DFT results

| compound | space group | method | bulk modulus [GPa] |
|---|---|---|---|
| ordered Ca₂Mg₀.₅Zn₀.₅O₃ | C2/m | MACE-MPA-0 (machine-learned potential) | 118 |